Computed values

1. bare monoclinic WO3(001), ordered monolayer of the thiol C18H38S (R-SH → RS* + H*, R = octadecyl, H* on a surface anion), 3.69 molecules per nm², 2 per cell: rev-vdW-DF2 (remark: this kind of calculation missed its lab check; such tilts were far too large; protons moved, so the layer isn't quite the equation's product) average angle between the molecular tails and the surface normal 50 degrees
2. clean molybdenum (110) surface, MoCl5 adsorbed on a full inhibitor layer of imidazole (bound by imidazole → C3H3N2* + ½ H2; 5.9 per nm²), A = 1.54 nm² per cell: r2SCAN+rVV10 (remark: the adsorbed precursor is ionized, so this holds only at about one per cell) shortest distance from the molecule's Cl to an inhibitor's H 2.44 Å, vertical distance of the precursor's Mo above the undisturbed layer's highest heavy atom 2.1 Å, adsorbate net charge from Bader analysis -1.47 e
3. CH2CHCCH_ads → CHCHCCH_ads + H_ads on aluminum-terminated theta-phase CuAl2(001): RPBE//rev-vdW-DF2 (remark: not checked against measurements) reaction energy relative to isolated adsorbed species, without coadsorbate interactions 0.45 eV
4. indium gallium oxide (amorphous, 1 In per 1 Ga), In atom (neighbours O at 2.11, 2.12, 2.16, 2.18, 2.27 and 2.54 Å; nearest metal In at 3.21 Å; 4.76 Å from the defect) at an O vacancy (charge +1; the missing O was bonded to 1 In and 2 Ga; nearest metals Ga at 1.9 Å, Ga at 2.0 Å, In at 2.5 Å, In at 2.9 Å and Ga at 3.2 Å): HSE06 on r2SCAN geometries (remark: not checked against measurements; a learned potential made the glass; it may ionize in a larger cell; this method's Ga and In couplings were 30 to 70% too small in two measured radicals; the isotropic part lacks core polarization; this form is never the stable one in HSE06) Fermi contact term for ¹¹⁵In 144 MHz, principal hyperfine parameter Aii of ¹¹⁵In (smallest in magnitude) 140 MHz, ¹¹⁵In A-tensor principal value (middle by absolute value) 140 MHz, largest-magnitude eigenvalue of the In-115 hyperfine matrix 153 MHz
5. gas-phase dissociation InMe(dmp) → In(dmp) + CH3, dmp: 3-dimethylaminopropyl: PBE0-D3(BJ)//ωB97X-D3(BJ) (remark: not checked against measurements) bond strength (BDE, 0 K) 1.26 eV
6. freestanding (011)-oriented HfO2 thin film 8 cation layers thick, cut from the ferroelectric orthorhombic Pca2_1 phase, polar axis [001], positive face: F⁻ added, negative face: O → F, 1 each per 37 Å²: one-shot HSE06 on r2SCAN+rVV10 orbitals and geometries (remark: not checked against measurements; the k-mesh can miss a band edge) IE (positive polar face) 8.97 eV, ionization energy (IE) at the face with negative polarization charge 6.89 eV, electron affinity (EA) on the face with positive polarisation charge 3.51 eV, depth of the conduction band minimum below the vacuum level of the negative polar face 1.43 eV, theoretical Eg (counting any surface states) 5.46 eV
7. Rh_5 cluster on a 1T-PtSe2 monolayer, lowest-energy structure found, unreacted with the surface: GGA-PBEsol (remark: the same calculation in r2SCAN+rVV10 missed its lab check; rests on an intact structure that is metastable against reacting with the surface) −E_form per atom of the adsorbed cluster, relative to isolated adatoms (positive = stable) 0.76 eV, energy required to detach a single atom from the cluster onto the bare surface as an isolated adatom 1.07 eV, E_f/atom, referenced to the bulk metal 2.05 eV, Eb/n relative to isolated gas-phase atoms (positive = bound) 4.62 eV
8. amorphous phase of In-Ga-Zn-O with 2:1:3 cation stoichiometry, O atom (bonded to 2 In and 2 Zn; 2.74 Å from the defect) at an O vacancy holding two H (charge 0; as two H on metals; the missing O was bonded to 1 In and 2 Zn; nearest metals Zn at 2.2 Å, In at 2.2 Å, Zn at 2.4 Å, In at 2.9 Å and Zn at 3.2 Å): r2SCAN meta-GGA (remark: such values missed their lab check; a learned potential made the glass) ¹⁷O quadrupolar coupling constant C_Q 3.10 MHz, η (EFG) 0.60
9. hexagonal SrPtSb [P-6m2], crystal structure from r2SCAN: PBEsol + Boltzmann transport with a constant mean free path (remark: the same calculation in r2SCAN missed its lab check; without dispersion, so weakly bound layers or chains may lie too far apart; so anisotropic that a polycrystal's value can lie far from the mean) apparent carrier concentration from the magnitude of the mean Hall coefficient at 295 K 1.67 ×10²² cm⁻³, carrier Hall mobility normalised to a mean free path of 1 nm at 295 K 2.27 cm²/(V s)
10. interstitial O in amorphous In-Ga-Zn-O with an In:Ga:Zn atomic ratio of 5:1:3, at a site where it rests at charge 0 as a peroxide ion, with O bonded to Zn at 2.02 Å, Zn at 2.03 Å, In at 2.40 Å, and O bonded to In at 2.13 Å, In at 2.14 Å: DD-PBE0 (remark: a learned potential made the glass; not checked against measurements, and a related check on crystals missed; a single hole may be bound too weakly; one site in one model; includes a lasting rearrangement of the glass) Ec − ε(0/-) 0.63 eV, Ec − ε(-/2-) 1.47 eV, ε(0/-) − Ev 2.17 eV, ε(-/2-) − Ev 1.32 eV
11. amorphous phase of In-Ga-Zn-O with 1:3:6 cation stoichiometry, Ga atom (bonded to 4 O; 2.58 Å from the defect) at interstitial H (charge +1; as a hydroxyl; nearest metals Zn at 2.2 Å, Zn at 2.4 Å, Zn at 2.4 Å, Ga at 2.6 Å and Zn at 2.8 Å): r2SCAN meta-GGA (remark: not checked against measurements; a learned potential made the glass; includes a lasting rearrangement of the glass; without the cell's charged background, about 0.2 eV higher per unit of positive charge; with the core hole its sign may differ) Ga 1s binding energy shift without final-state effects, relative to the Ga average in the defect-free film -0.14 eV, Ga 1s BE shift (initial state only, same atom, defective minus pristine) 0.03 eV
12. amorphous In-Ga-Zn oxide (In:Ga:Zn = 2:2:1), Ga atom (bonded to 4 O; 3.69 Å from the defect) at interstitial H (charge -1; as H on metal; nearest metals Zn at 1.8 Å, In at 1.8 Å, Ga at 2.5 Å, Ga at 3.1 Å and In at 3.2 Å): r2SCAN meta-GGA (remark: not checked against measurements; a learned potential made the glass; usually not the lowest form at this charge; without the cell's charged background, about 0.2 eV higher per unit of positive charge; with the core hole its sign may differ) Ga 1s binding energy shift without final-state effects, relative to the Ga average in the defect-free film -0.24 eV, Ga 1s BE shift (initial state only, same atom, defective minus pristine) -0.05 eV